Computed values

crystal	space group	system	theory	remark	hole-capture cross section of the -1 charge state at 300 K, direct multiphonon process [cm²]
hexagonal lanthanum sesquioxide	P-3m1, #164	C incorporated on the La sublattice (C(La)), net spin 1 μB at charge 0 and 0 μB at charge -1, in a metastable form at charge 0	r²SCAN + one-dimensional multiphonon theory with HSE06 coupling	it has rearranged away from the named sites; one charge is never the lowest (negative U); one vibration describes it poorly; the host also self-traps holes; from an extrapolated curve; other routes probably dominate; such values missed their lab check badly, and real capture can be far faster	7e-16